Calculated properties

DFT-r2SCAN run on Ti6RhTe2 [P-62m] finished: crystal density = 6.676 g/cm3, mean nearest-neighbor separation = 2.677 Å, unit-cell parameter a = 7.292 Å, c lattice constant = 3.485 Å, average nearest-neighbor distance at the 6-coordinate Rh site = 2.510 Å
r2SCAN+rVV10 run on Pb4SSeTe2 [Pm] finished: crystal density = 7.777 g/cm3, mean nearest-neighbor separation = 2.955 Å, unit-cell parameter a = 4.527 Å, lattice constant b = 4.424 Å, c lattice constant = 12.74 Å, cell angle beta (conventional cell) = 90.66 degrees
DFT-r2SCAN run on ScTi5 [P-62m] finished: crystal density = 4.303 g/cm3, mean nearest-neighbor separation = 2.898 Å, unit-cell parameter a = 5.206 Å, c lattice constant = 4.675 Å, average nearest-neighbor distance at the 12-coordinate Ti site = 2.954 Å
DFT-r2SCAN run on K2PdSe2 [Immm] finished: crystal density = 4.193 g/cm3, mean nearest-neighbor separation = 2.846 Å, unit-cell parameter a = 3.770 Å, lattice constant b = 7.428 Å, c lattice constant = 9.688 Å, average nearest-neighbor distance at the 2-coordinate Se site = 2.499 Å